{"formula": "Pd2PtHf", "sg": "P4/mmm", "case": "V_{Hf}× center, 32-atom cell, from the pure elements", "xc": "PET-OMat-S (machine-learned potential)", "formation enthalpy [eV]": 3.72}
{"formula": "ZnPd3La2Ge4", "sg": "C222", "case": "Cu_{Ge} center (site 2 of 3), 1 in 12", "xc": "HSEsol", "electronic density of states near the Fermi level (within about 0.4 eV) [states/eV per atom]": 0.333}
{"formula": "PtRbO6I(11-20) surface", "sg": "P312", "case": "7.8 Å film", "xc": "r2SCAN+D3(BJ)", "electron affinity χ [eV]": 5.21}
{"formula": "Nb2IrRh", "sg": "P4/mmm", "xc": "vdW-DF-C09", "electronic density of states near the Fermi level (within about 0.4 eV) [states/eV per atom]": 0.836}